* 3C-SiC (F-43m), Cd on Si's site: DD-RSH-CAM d$_{min}$(Cd–C), q = -2 2.15 Å, magnitude of the Cd displacement from its lattice site for defect charge -2 0.00 Å